Computed values

| Formula | Symmetry | Theory | Result |
|---|---|---|---|
| HgP2 | Pna21 | r²SCAN | number of 5d electrons per mercury atom in filled states 9.9; Hg 5d-band center vs. VBM (occupied states) -7.10 eV; number of 3p electrons per phosphorus atom in filled states 3.7; P 3p-band center vs. VBM (occupied states) -3.79 eV |
| Sc4Cu3Au2 | C2/m | r²SCAN | interband imaginary permittivity ε″ at 0.5 eV 80; interband imaginary permittivity ε″ at 0.75 eV 40; interband imaginary permittivity ε″ at 1 eV 30; interband imaginary permittivity ε″ at 1.25 eV 21; interband imaginary permittivity ε″ at 1.5 eV 17; interband imaginary permittivity ε″ at 2 eV 11 |
| GdMnCl6 | C2 | r2SCAN+U+rVV10 | electric field gradient (EFG) V_zz at gadolinium nuclei 8.08 ×10²¹ V/m²; asymmetry parameter η of the Gd EFG tensor 0.23; magnitude of C_Q(Gd) 248 MHz; highest Gd NQR frequency 125 MHz; electric field gradient (EFG) V_zz at manganese nuclei 5.23 ×10²¹ V/m²; asymmetry parameter η of the Mn EFG tensor 0.07 |
| CrRh2Zn | Fm-3m | r²SCAN | interband imaginary permittivity ε″ at 0.5 eV 45; interband imaginary permittivity ε″ at 0.75 eV 56; interband imaginary permittivity ε″ at 1 eV 54; interband imaginary permittivity ε″ at 1.25 eV 50; interband imaginary permittivity ε″ at 1.5 eV 39; interband imaginary permittivity ε″ at 2 eV 32 |